BiZrO4(001) surface (space group P-1), O termination above BiO, from the bulk band edges
functional: HSE06
valence band maximum below the vacuum level: 6.71 eV

celestite (strontium sulfate), (210) surface plane, O termination above O and SrSO2, from the bulk band edges
functional: HSE06
valence band maximum below the vacuum level: 8.99 eV

LiHSO4 (space group P21/c), (010) surface, ending in LiO over O, from the bulk band edges
functional: HSE06
valence band maximum below the vacuum level: 8.76 eV

rock-salt nickel oxide(100) surface, NiO termination above NiO, from the bulk band edges
functional: HSE06
valence band maximum below the vacuum level: 5.75 eV
observed: NiO (Fm-3m): ionisation energy = 5.4 eV